First-principles data

Yb2AgPtSb2 (space group P-4m2)
functional: rMS-RPBEl
energy of mixing from YbPtSb and YbAgSb in the F-43m structure: 6.305 meV/atom